First-principles data

1. reaction Hf(MeCp)(NH3)* → Hf(MeCp)(NH2)* + H* on Hf/N-terminated HfN(100): harmonic transition-state theory on RPBE//rev-vdW-DF2 (remark: the barrier may be too low, as DFT didn't follow the whole path) log10 of the rate constant of the forward reaction in s⁻¹ at 200 °C 8.8, log10 of the rate constant of the forward reaction in s⁻¹ at 300 °C 9.3, log10 of the rate constant of the forward reaction in s⁻¹ at 400 °C 9.7, common logarithm of the rate constant of the back reaction in s⁻¹ per site, at 300 °C and unit coverages -8.2